Computed values

Calculations on the (F_i + H_i) complex in m-hafnium oxide (spin state with total moment 0 μB for defect charge 0 and 1 μB for defect charge -1) with r²SCAN (remark: one charge is never the lowest (negative U); one charge would lose its carrier to a band; such energies were too low in their lab check) yield a vertical optical transition energy for electron ionization at q = -1 of 0.59 eV.